Computed values

PBEsol on r2SCAN geometries gives 1/3[-1-123](11-22) slip in GaP [P63mc] (between atomic planes 1.23 Å apart) (remark: not checked against measurements) an unstable SFE with out-of-plane relaxation only of 2028 mJ/m².
LDA on r2SCAN geometries gives 1/2[1-10](111) slip in BAs [F-43m] (in the shuffle set) (remark: not checked against measurements) an unstable SFE with out-of-plane relaxation only of 3037 mJ/m².
r2SCAN gives 1/2[1-10](111) slip in Al3Sc [Pm-3m] (between atomic planes 2.43 Å apart, under 3% tensile strain along the plane's normal, counting the work against that constant stress) (remark: not checked against measurements) a γ_us (normal and lateral relaxation) of 614 mJ/m² and a u_max/u_slip on the γ-line, relaxed both normal to the plane and sideways of 0.76.
r2SCAN gives 1/2[1-10](111) slip in ZnTe [F-43m] (in the shuffle set) (remark: not checked against measurements) an unstable SFE with out-of-plane relaxation only of 772 mJ/m², a u_max/u_slip on the γ-line, with relaxation only perpendicular to the slip plane of 0.5 and a maximum restoring stress, relaxation along the plane normal only of 6.04 GPa.
LDA on r2SCAN geometries gives 1/6[11-2](111) slip in BN [F-43m] (in the glide set, beside an intrinsic fault, as in twinning) (remark: not checked against measurements) an unstable stacking fault energy γ_usf relative to the perfect crystal, relaxed only along the fault normal of 3857 mJ/m² and a γ at the end point of the slip curve, zero at the perfect crystal, atoms relaxed only perpendicular to the slip plane of 169 mJ/m².
PBEsol on r2SCAN geometries gives 1/3[11-20](0001) slip in Al2O3 [R-3c] (between atomic planes 0.48 Å apart) (remark: not checked against measurements) an unstable SFE with out-of-plane relaxation only of 3891 mJ/m².
LDA on r2SCAN geometries predicts that 1/2[1-10](111) slip in InSb [F-43m] (in the shuffle set) (remark: not checked against measurements) has an unstable SFE with out-of-plane relaxation only of 647 mJ/m².
r2SCAN gives 1/2[1-10](111) slip in Ru [Fm-3m] (remark: not checked against measurements) an unstable SFE with out-of-plane relaxation only of 1194 mJ/m², a u_max/u_slip on the γ-line, with relaxation only perpendicular to the slip plane of 0.5 and a maximum restoring stress, relaxation along the plane normal only of 15.82 GPa.
PBEsol on r2SCAN geometries predicts that 1/6[11-2](111) slip in ZnSe [F-43m] (in the glide set, under 3% tensile strain along the plane's normal, counting the work against that constant stress) (remark: not checked against measurements) has an unstable SFE with out-of-plane relaxation only of 657 mJ/m² and a generalised stacking fault energy at complete slip, with relaxation restricted to the normal direction of 13.3 mJ/m².
HSE06 on r2SCAN geometries predicts that slip by 1/3[1-100] on (0001) in SiC [P63mc] (6H polytype, in the glide set) (remark: not checked against measurements) has an unstable SFE with out-of-plane relaxation only of 3178 mJ/m² and a generalised stacking fault energy at complete slip, with relaxation restricted to the normal direction of 2.0 mJ/m².
HSE06 on r2SCAN geometries predicts that 1/3[1-100](0001) slip in CdS [P63mc] (in the glide set) (remark: not checked against measurements) has an unstable SFE with out-of-plane relaxation only of 603 mJ/m² and a generalised stacking fault energy at complete slip, with relaxation restricted to the normal direction of 14.6 mJ/m².
PBEsol on r2SCAN geometries predicts that 1/2[1-10](111) slip in AlSb [F-43m] (in the shuffle set, under 2% compressive biaxial strain in the plane) (remark: not checked against measurements) has an unstable SFE with out-of-plane relaxation only of 751 mJ/m².
HSE06 on r2SCAN geometries gives 1/2[1-10](111) slip in InP [F-43m] (in the shuffle set, with 10×10²⁰ free holes per cm³) (remark: not checked against measurements) an unstable SFE with out-of-plane relaxation only of 1014 mJ/m².
RPBE on r2SCAN geometries predicts that 1/2[1-11](110) slip in V [Im-3m] (under 2% tensile biaxial strain in the plane) (remark: not checked against measurements) has an unstable SFE with out-of-plane relaxation only of 709 mJ/m².
PBEsol on r2SCAN geometries predicts that slip by 1/3[2-1-10] on (0001) in CdSe [P63mc] (in the shuffle set) (remark: not checked against measurements) has an unstable SFE with out-of-plane relaxation only of 476 mJ/m².
r2SCAN gives slip by 1/2[1-10] on (111) in TaC [Fm-3m] (remark: not checked against measurements) a γ_us (normal and lateral relaxation) of 1651 mJ/m² and a u_max/u_slip on the γ-line, relaxed both normal to the plane and sideways of 0.27.
LDA on r2SCAN geometries predicts that 1/2[1-10](111) slip in AlAs [F-43m] (in the shuffle set, with 2×10²⁰ free electrons per cm³) (remark: not checked against measurements) has a γ_us (normal and lateral relaxation) of 906 mJ/m².
HSE06 on r2SCAN geometries predicts that slip by 1/2[1-10] on (111) in ScN [Fm-3m] (remark: not checked against measurements) has an unstable SFE with out-of-plane relaxation only of 2854 mJ/m².
LDA on r2SCAN geometries gives slip by 1/2[1-11] on (110) in IrAl [Pm-3m] (remark: not checked against measurements; the energy rises all the way to the end) an unstable SFE with out-of-plane relaxation only of 1401 mJ/m².
r2SCAN gives 1/3[1-100](0001) slip in AlN [P63mc] (in the glide set, under 2% compressive biaxial strain in the plane) (remark: not checked against measurements) an unstable SFE with out-of-plane relaxation only of 2719 mJ/m², a u_max/u_slip on the γ-line, with relaxation only perpendicular to the slip plane of 0.5, a maximum restoring stress, relaxation along the plane normal only of 48.51 GPa and a generalised stacking fault energy at complete slip, with relaxation restricted to the normal direction of 155 mJ/m².
PBEsol on r2SCAN geometries predicts that 1/3[1-100](0001) slip in GaN [P63mc] (in the glide set, with 10×10²⁰ free holes per cm³) (remark: not checked against measurements) has an unstable SFE with out-of-plane relaxation only of 1686 mJ/m² and a generalised stacking fault energy at complete slip, with relaxation restricted to the normal direction of 43.0 mJ/m².
LDA on r2SCAN geometries predicts that 1/2[1-10](111) slip in GaSb [F-43m] (in the shuffle set, with 10×10²⁰ free electrons per cm³) (remark: not checked against measurements) has a γ_us (normal and lateral relaxation) of 565 mJ/m².
r2SCAN gives slip by 1/3[1-100] on (0001) in Re [P63/mmc] (under 2% tensile biaxial strain in the plane) (remark: not checked against measurements) an unstable SFE with out-of-plane relaxation only of 580 mJ/m², a u_max/u_slip on the γ-line, with relaxation only perpendicular to the slip plane of 0.6, a maximum restoring stress, relaxation along the plane normal only of 8.74 GPa and a generalised stacking fault energy at complete slip, with relaxation restricted to the normal direction of 197 mJ/m².
LDA on r2SCAN geometries gives 1/2[1-10](111) slip in NiSi2 [Fm-3m] (between atomic planes 1.56 Å apart, under 3% tensile strain along the plane's normal, counting the work against that constant stress) (remark: not checked against measurements) an unstable SFE with out-of-plane relaxation only of 680 mJ/m².